compound, theory, remark, result
the reaction Ir(CH2CHCH2)(CO)2* → Ir(CO)2* + CH2CHCH2* on Al/Ir-terminated IrAl(110), harmonic transition-state theory on rev-vdW-DF2, this method missed its lab check on barriers, base-10 logarithm of the forward reaction rate constant in s⁻¹ at 200 °C 4.3; base-10 logarithm of the forward reaction rate constant in s⁻¹ at 300 °C 5.9; base-10 logarithm of the forward reaction rate constant in s⁻¹ at 400 °C 7.1; log10 of the backward rate constant in site⁻¹ s⁻¹ at 300 °C and unit coverages 4.1
C2H2* dissociation to 2 CH* on Ir(111), harmonic transition-state theory on optB88-vdW//rev-vdW-DF2, the same calculation in rev-vdW-DF2 missed its lab check on barriers, base-10 logarithm of the forward reaction rate constant in s⁻¹ at 200 °C 6.2; base-10 logarithm of the forward reaction rate constant in s⁻¹ at 300 °C 7.4; base-10 logarithm of the forward reaction rate constant in s⁻¹ at 400 °C 8.2; log10 of the backward rate constant in site⁻¹ s⁻¹ at 300 °C and unit coverages 2.0; base-10 logarithm of the reactive sticking coefficient at 300 °C 0.0
the reaction CH2CHC* → CHCHC* + H* on Ru(10-11), harmonic transition-state theory on r²SCAN+rVV10//rev-vdW-DF2, the same calculation in rev-vdW-DF2 missed its lab check on barriers, base-10 logarithm of the forward reaction rate constant in s⁻¹ at 200 °C 10.6; base-10 logarithm of the forward reaction rate constant in s⁻¹ at 300 °C 11.1; base-10 logarithm of the forward reaction rate constant in s⁻¹ at 400 °C 11.4; log10 of the backward rate constant in site⁻¹ s⁻¹ at 300 °C and unit coverages 6.1
reaction AlH3(N(CH3)3)* → AlH3* + N(CH3)3* on Al-terminated θ-CuAl2(001), harmonic transition-state theory on RPBE//rev-vdW-DF2, -, base-10 logarithm of the forward reaction rate constant in s⁻¹ at 200 °C 6.7; base-10 logarithm of the forward reaction rate constant in s⁻¹ at 300 °C 7.9; base-10 logarithm of the forward reaction rate constant in s⁻¹ at 400 °C 8.8; log10 of the backward rate constant in site⁻¹ s⁻¹ at 300 °C and unit coverages 10.7; base-10 logarithm of the reactive sticking coefficient at 300 °C -1.3
reaction MoF* → Mo* + F* on Mo/Si-terminated tetragonal MoSi2(110), harmonic transition-state theory on rev-vdW-DF2, this method missed its lab check on barriers, base-10 logarithm of the forward reaction rate constant in s⁻¹ at 200 °C 2.1; base-10 logarithm of the forward reaction rate constant in s⁻¹ at 300 °C 3.9; base-10 logarithm of the forward reaction rate constant in s⁻¹ at 400 °C 5.2; log10 of the backward rate constant in site⁻¹ s⁻¹ at 300 °C and unit coverages 11.2
elementary step CHNH* + * → CH* + NH* on Mo(321), harmonic transition-state theory on optB88-vdW//rev-vdW-DF2, the same calculation in rev-vdW-DF2 missed its lab check on barriers, base-10 logarithm of the forward reaction rate constant in s⁻¹ at 200 °C 7.6; base-10 logarithm of the forward reaction rate constant in s⁻¹ at 300 °C 8.5; base-10 logarithm of the forward reaction rate constant in s⁻¹ at 400 °C 9.3; log10 of the backward rate constant in site⁻¹ s⁻¹ at 300 °C and unit coverages -1.1
scission of CH3CH(CH2)NCHCNC* into CH3C(CH2)NCHCNC* and H* on the (100) face of the δ phase of Ni2Si terminated by Ni (axes b < a < c), harmonic transition-state theory on rev-vdW-DF2, this method missed its lab check on barriers, base-10 logarithm of the forward reaction rate constant in s⁻¹ at 200 °C 6.6; base-10 logarithm of the forward reaction rate constant in s⁻¹ at 300 °C 7.7; base-10 logarithm of the forward reaction rate constant in s⁻¹ at 400 °C 8.5; log10 of the backward rate constant in site⁻¹ s⁻¹ at 300 °C and unit coverages 4.9
elementary step CHCHCO* + * → CCHCO* + H* on Co(0001), harmonic transition-state theory on r²SCAN+rVV10//rev-vdW-DF2, the same calculation in rev-vdW-DF2 missed its lab check on barriers, base-10 logarithm of the forward reaction rate constant in s⁻¹ at 200 °C 5.9; base-10 logarithm of the forward reaction rate constant in s⁻¹ at 300 °C 7.2; base-10 logarithm of the forward reaction rate constant in s⁻¹ at 400 °C 8.1; log10 of the backward rate constant in site⁻¹ s⁻¹ at 300 °C and unit coverages 8.4